According to PBE+U, LiNi2Ga3O8 (space group Cm, no. 8) has a maximum local spin moment of 1.810 Bohr magnetons.